Simulation summary

Compound & Space group & Case & Functional & Remark & Result \\
\hline
clean W(110) & - & reaction C7H5O* + H2 → benzaldehyde + H* at a full inhibitor layer of benzaldehyde (bound by benzaldehyde → C7H5O* + ½ H2; 2.0 per nm²), surface cell area 1.48 nm², p = 10 Pa & transition-state theory on rev-vdW-DF2//r2SCAN+rVV10 & r2SCAN+rVV10 missed its lab check on layers' densities and losses; a lower path may exist; with estimated vibrations & log10 of the rate constant of the reaction from the adsorbed state in s⁻¹ (250 °C) 4.9 \\
zinc-blende Ge$_{0.5}$Si$_{0.5}$ & - & W$_\text{i}$, ordered approximant, 1×10²⁶ neutral defects/m³ & r2SCAN + T-matrix and Boltzmann transport & this method missed its lab check; the real, disordered material conducts heat much less well & lattice thermal conductivity at 300 K (with only the defect's force-constant change, as if it had no mass) 57.5 W/(m K) \\
the gas-phase reaction NbEt5 + H2O → NbEt4(OH) + C2H6 & - & - & ωB97M-V//PBE0-D3(BJ) & not checked against measurements; the barrier from the reactants' complex may be much higher & activation enthalpy at 298 K (one step, from separated reactants) 21.0 kJ/mol; Gibbs energy of activation at 298 K and 1 bar (one step, from separated reactants) 68 kJ/mol; Gibbs energy of activation at 500 K and 1 bar (one step, from separated reactants) 100 kJ/mol; Gibbs energy of activation at 700 K and 1 bar (one step, from separated reactants) 132 kJ/mol \\
diamond cubic Si & Fd$\bar{3}$m, No. 227 & Sc$_\text{Si}$, q = 0, S = 1/2, approximate Cs symmetry & PBEsol on HSE06 geometries & sensitive to the k-mesh & net spin on all the Sc atoms 0.14 electrons; net spin on all the Si atoms 0.86 electrons \\
BH$_3$ adsorbed on Mo(110) already carrying 2.9 (CH$_3$)$_3$CN adsorbates per square nanometre & - & 1.75 nm² surface supercell & optB88-vdW//rev-vdW-DF2 & the same calculation in rev-vdW-DF2 missed its lab check on clean surfaces & adsorption energy (negative if bound) -2.73 eV \\
the aqueous equilibrium [Ni(H2O)6]²⁺ + C6H15NO3 ⇌ [Ni(C6H15NO3)(H2O)2]²⁺ + 4 H2O & - & ligand, in any protonation state: triethanolamine & ωB97M-V/SMD//B3LYP-D4 with 12 explicit outer waters & this method missed its lab check; the method's mean absolute error on like measurements is 1.8 log units & log10 of the binding constant at 25 °C 9.7; standard Gibbs energy of reaction at 25 °C -55.1 kJ/mol \\
gaseous Mo(EtCp)(CO)⁻ & - & triplet, anion of: carbonyl(ethylcyclopentadienyl)molybdenum & r2SCAN-D4//ωB97X-D3(BJ) & the singlet is spin-contaminated, so the true gap may differ much; a ground state's spin is unsure & electronic energy of the singlet relative to the triplet 0.03 eV \\
gas-phase reaction TiCp(NMe2)3 + HF → TiCpF(NMe2)2 + HNMe2 & - & - & r2SCAN-D4//PBE0-D3(BJ) & not checked against measurements; the reactants first form a complex; the barrier from the reactants' complex may be much higher & activation enthalpy at 298 K (one step, from separated reactants) -40.2 kJ/mol \\
atomic N adsorbed on bare Ti(0001) & - & coverage 0.84 per nm² & rev-vdW-DF2 & the same calculation in r2SCAN+rVV10 missed its lab check; the program warned about an electronic state & adsorption energy (negative if bound) -8.19 eV; adsorption energy (against half a free N2 molecule) -3.04 eV \\
reaction 1/2 [Cu(iPr-amd)]2(g) + 3/2 [AlCl3]2(g) + 11/2 H2(g) → CuAl2(s) + AlH2(iPr-amd)(g) + 9 HCl(g) & - & iPr-amd: N,N'-diisopropylacetamidinate & ωB97M(2) with measured sublimation enthalpies and rev-vdW-DF2's formation energy of the solid & the same calculation in ωB97M-V missed its lab check & reaction enthalpy at 298 K 9.94 eV \\
low-density amorphous InGaZnO$_4$ (5.53 g/cm³) & - & interstitial H (charge 0; as H on metal; nearest metals Zn at 1.7 Å, Zn at 1.8 Å, Ga at 3.1 Å, Zn at 3.4 Å and Ga at 3.6 Å) & HSE06 on r2SCAN geometries & not checked against measurements; a learned potential made the glass; the structure isn't a minimum in HSE06; this form is never the stable one in HSE06 & standard deviation of the whole ESR pattern from In, Ga and H hyperfine splittings 12.2 mT; standard deviation of the whole ESR pattern from In, Ga and H hyperfine splittings (without the nucleus that adds most) 2.4 mT; participation ratio of the spin (as a share of a cell of about 170 atoms) 0.031 \\
α-Al$_2$O$_3$ & - & P$_\text{O}$, charge 0, spin 1/2, about C2 symmetry, nucleus: O with 4 Al at 1.86 to 2.03 Å, 2.73 Å from the atom with the most spin, mean of 2 alike & HSE06 & - & principal ¹⁷O hyperfine value (smallest in size) -5.15 MHz; principal ¹⁷O hyperfine value (middle in size) -5.35 MHz; principal ¹⁷O hyperfine value (largest in size) -16.8 MHz; core-polarization part of the isotropic ¹⁷O hyperfine coupling 2.81 MHz \\
rutile (O$_2$Ti) & - & P$_\text{Ti}$ & DD-RSH-CAM & - & distance from the P atom to its nearest neighbour, O (charge +1) 1.71 Å; displacement of the P atom from the lattice site (charge +1) 0.00 Å; distance from the P atom to its nearest neighbour, O (charge 0) 1.69 Å; displacement of the P atom from the lattice site (charge 0) 0.06 Å \\
SiHI$_2$(ads) → SiI$_2$(ads) + H(ads) on hexagonal MoSi$_2$(10$\bar{1}$1) (Si termination) & - & - & harmonic transition-state theory on RPBE//rev-vdW-DF2 & the surface itself rearranges; the saddle has no imaginary mode on a rigid slab; the barrier may be too low, as DFT didn't follow the whole path & log10 of the backward rate constant in s⁻¹ (300 °C, per site at unit coverages) 7.1 \\
bare NiO(100) & - & reaction NiCl2(NMe3)* + NMe3(g) → NiCl2(NMe3)2* at a top Ni atom (originally bonded to 5 O), 1.38 nm² cell & RPBE//r2SCAN+rVV10 & not checked against measurements & reaction energy of the ligand's uptake 0.40 eV \\
hydroxylated monoclinic HfO$_2$($\bar{1}$11) with terminal OH, bridging OH and H$_2$O densities of 2.3, 2.3 and 2.3 nm⁻² respectively & - & band of the Hf-O stretch of OH bonded to Hf (3 modes per cell), 1.3 nm² supercell & r2SCAN+rVV10 & not checked against measurements; less sure, as it couples to atoms that were held & infrared intensity (per cell, field normal to the surface) 49 km/mol \\
a-In–Ga–Zn–O with cation ratio In:Ga:Zn = 2:1:1 & - & O atom (bonded to 3 In and 1 Zn; 3.37 Å from the defect) at an O vacancy (charge 0; the missing O was bonded to 1 In, 1 Ga and 2 Zn; nearest metals In at 1.5 Å, Ga at 1.8 Å, Zn at 1.8 Å, Zn at 2.8 Å and Ga at 3.7 Å) & LAK on r2SCAN geometries & such values missed their lab check; a learned potential made the glass & quadrupole coupling C_Q of ¹⁷O 1.72 MHz \\
C at the asymmetric 35.4° grain boundary (1 -4 1)/(-11 -4 5) (Σ27) in fcc Cu & - & lowest-energy configuration found, 9.83 solute atoms/nm² & r2SCAN & not checked against measurements; the solute changed the boundary's structure; a lower structure may exist & segregation energy from its most stable site in bulk Cu (negative if bound) (mean per solute atom) -1.48 eV \\
gaseous SnCl3(OAc)⁻ & - & doublet, anion of: (acetato)trichlorotin & ωB97X-D3(BJ) & - & Hirshfeld charge on the Sn atom 0.41 e; least positive Hirshfeld charge on one Cl atom -0.35 e; most positive Hirshfeld charge on one Cl atom -0.32 e; Hirshfeld charge on the acetato ligand -0.38 e; Hirshfeld spin population on the Sn atom 0.46; lowest Hirshfeld spin population on one Cl atom 0.09 \\
dissociative electron ionisation of an isolated SiCl$_2$Br molecule into SiCl$_2$⁺, atomic bromine and 2 outgoing electrons & - & - & PBE0-D3(BJ)//ωB97X-D3(BJ) & not checked against measurements & thermochemical threshold energy at 0 K 11.79 eV \\
bare W(110) versus amorphous HfO2 with 6.7 OH per nm² & - & initial uptake of tetrakis(dimethylamido)hafnium after the inhibitor trimethoxy(phenyl)silane (100 Pa; a full layer wherever it stays), precursor at 10 Pa & transition-state theory on r2SCAN+rVV10 (no better than guessing on published processes) & this method missed its lab check on sticking probabilities; first steps on ideal surfaces, not a film's selectivity; one patch of a glass that a learned potential made; the limits are for a further step that takes 1 s or no time; this approach missed its lab check on selectivity; uptake on HfO2 is rough; uptake on W(110) may be too high & lower limit of log10 of the uptake rate on W(110) over that on HfO2 (150 °C) 16.0; lower limit of log10 of the uptake rate on W(110) over that on HfO2 (250 °C) 13.1; lower limit of log10 of the uptake rate on W(110) over that on HfO2 (350 °C) 11.1; upper limit of log10 of the uptake rate on W(110) over that on HfO2 (150 °C) 29.0; upper limit of log10 of the uptake rate on W(110) over that on HfO2 (250 °C) 26.1; upper limit of log10 of the uptake rate on W(110) over that on HfO2 (350 °C) 24.2 \\
[Hf(C$_{10}$H$_{12}$N$_2$O$_8$)(H$_2$O)$_2$] in aqueous solution & - & dodecahedral, singlet, ligand bound by 2 amine N and 4 carboxyl O; ligand, in any protonation state: ethylenediaminetetraacetate & ωB97M-V/SMD//B3LYP-D4 with no outer waters & - & lowest Wiberg bond order from Hf to the ligand's carboxyl O 0.52; highest Wiberg bond order from Hf to the ligand's carboxyl O 0.55; lowest Wiberg bond order from Hf to the ligand's amine N 0.33; highest Wiberg bond order from Hf to the ligand's amine N 0.34; lowest Wiberg bond order from Hf to water 0.33; highest Wiberg bond order from Hf to water 0.34 \\
Al$_3$Sc & Pm$\bar{3}$m, No. 221 & manganese diffusing by the vacancy mechanism, replacing aluminum, with an aluminum-site vacancy as its partner & r2SCAN & - & Bader charge of Mn (at the transition state) -0.27 e; magnetic moment of Mn (at the transition state) 3.88 μB; relaxation volume (at the transition state) 3.8 Å³; shortest Mn-Al distance (at the transition state) 2.79 Å; shortest Mn-Sc distance (at the transition state) 2.93 Å \\
gas-phase reaction CoCl2(py) → CoCl2 + pyridine & - & py: pyridine & a collision-limit estimate on PBE0-D3(BJ) & not checked against measurements & log10 of an upper bound on the high-pressure rate constant in s⁻¹ (200 °C) 3.7; log10 of an upper bound on the high-pressure rate constant in s⁻¹ (300 °C) 6.1; log10 of an upper bound on the high-pressure rate constant in s⁻¹ (400 °C) 7.8 \\
Rh & Fm$\bar{3}$m, No. 225 & free-standing [110] nanowire (d = 0.81 nm), 10 atoms in one repeat length & r2SCAN & - & share of the bulk's bonds lost in the ideal cut (bonds of up to 3.23 Å) 30 %; share of undercoordinated atoms in the ideal cut 80 % \\
the reaction Ni(acac)2(g) + 3/2 [Al(N(CH3)2)3]2(g) → NiAl(s) + 2 Al(N(CH3)2)2(acac)(g) + 5 CH3NCH2(g) + 5/2 H2(g) & - & acac: acetylacetonate & optB88-vdW//rev-vdW-DF2 & this method missed its lab check, putting depositions too far uphill & electronic reaction energy 4.96 eV; reaction free energy with each gas at 1 bar (200 °C) -1.49 eV; reaction free energy with each gas at 1 bar (300 °C) -2.63 eV; reaction free energy with each gas at 1 bar (400 °C) -3.77 eV \\
the reaction SiFI2* → SiI2* + F* on Ni-terminated δ-Ni2Si(100) (axes b < a < c) & - & - & harmonic transition-state theory on r2SCAN+rVV10//rev-vdW-DF2 & the same calculation in rev-vdW-DF2 missed its lab check on barriers; a bond is so stretched that an adsorbate may be little more than its pieces & log10 of the backward rate constant in s⁻¹ (300 °C, per site at unit coverages) 3.0 \\
bixbyite In$_2$O$_3$ & Ia$\bar{3}$, No. 206 & Si$_\text{In}$–O$_\text{i}$ center, charge +2, spin 1/2, on the In site with 6 O at a mean 2.19 Å, about C1 symmetry, nucleus: Si with 6 O at 1.73 to 1.92 Å, part of the defect, 1.87 Å from the atom with the most spin & HSE06 & - & net spin on the atom (in its Voronoi cell) -0.007 electrons; net s spin on the atom (in its PAW sphere) -0.002 electrons; net p spin on the atom (in its PAW sphere) -0.004 electrons; net d spin on the atom (in its PAW sphere) -0.003 electrons \\
the gas-phase reaction SiH3(NsBu2) → SiH2(NsBu2) + H & - & - & a collision-limit estimate on ωB97M-V//PBE0-D3(BJ) & not checked against measurements & log10 of an upper bound on the high-pressure rate constant in s⁻¹ (200 °C) -24.6; log10 of an upper bound on the high-pressure rate constant in s⁻¹ (300 °C) -17.4; log10 of an upper bound on the high-pressure rate constant in s⁻¹ (400 °C) -12.3 \\
4H-CSi & P6$_3$mc, No. 186 & N$_\text{C}$–H$_\text{i}$ center, at a cubic (k) C lattice site, total spin moment 0 μB in the +2 charge state and 1 μB in the +1 charge state & HISS & it has rearranged away from the named sites; one charge is never the lowest (negative U); the pair isn't bound at some charges; such values missed their lab check & relaxation energy (charge +2, from the geometry of charge +1) 3.05 eV \\
Sr2Pd2Al & Fdd2 & r2SCAN structure, axes c < a < b & LAK & - & ballistic conductance per area (across the (001) plane) 0.189 ×10¹⁵ S/m²; ballistic conductance per area (across the (100) plane) 0.218 ×10¹⁵ S/m²; ballistic conductance per area (across the (010) plane) 0.290 ×10¹⁵ S/m²; ballistic conductance per area (across the (110) plane) 0.242 ×10¹⁵ S/m²; ballistic conductance per area (across the (101) plane) 0.203 ×10¹⁵ S/m²; ballistic conductance per area (across the (011) plane) 0.210 ×10¹⁵ S/m² \\
La atom inserted into amorphous SiOCN containing 11% H & - & cell average, taking the minimum-energy configuration from each cell & r2SCAN+rVV10 on r2SCAN geometries & not checked against measurements; the glass is a bond-switching model & transition level above valence band (+3/+1) 0.87 eV \\